Formula & Symmetry & Theory & Remark & Result & measured \\
\hline
Ta$_{2}$Ni & Fddd, orthorhombic & PBE & - & K$_{0}$ 216 GPa & - \\
BiOBr (bismuthyl bromide) & C2/m, monoclinic & PBE & - & enthalpy of formation -1.1 eV per atom & BiOBr (P4/nmm): formation enthalpy -297 kJ/mol \\
TmScTeS$_{2}$ & C2/m, monoclinic & HSE06 & 4f levels left out & calculated band-gap energy 2.0 eV & - \\
SeS$_{2}$ (selenium disulphide) & C2, monoclinic & r2SCAN+rVV10 & - & atomic volume 25 Å3/atom & - \\
Mg$_{2}$P$_{2}$O$_{7}$·3H$_{2}$O & P1, triclinic & r²SCAN & - & ρ 2.72 g/cm3; energy above the convex hull of competing phases 50 meV/atom; cohesive energy of the solid 4.59 eV per atom & Mg2P2O7(H2O)3 (amorphous): density 2.56 g/cm³ (specific gravity) \\
Li$_{4}$Ir$_{3}$SnC & P3, trigonal & r²SCAN & - & ρ 9.64 g/cm3; cohesive energy of the solid 4.47 eV per atom; DOS at the Fermi level 0.34 per eV per atom & - \\
CsZr$_{2}$Cl$_{9}$ & R3m, rhombohedral & r2SCAN+rVV10 & - & calculated band-gap energy 3.9 eV & - \\
CsRb$_{2}$KAu$_{4}$ & P4/mmm, tetragonal & PBE & - & magnetization M 0.0 μB per atom & - \\